Calculated properties

r2SCAN gives Sc2Ni3 in Immm a magnetization M of 0.0 μB per atom.